Computed values

When CaMoTeO6 in P-421m (compare: mixture) is calculated with RPBE against the same mixture, the RPBE energy relative to the mixture of competing phases is 20 meV/atom.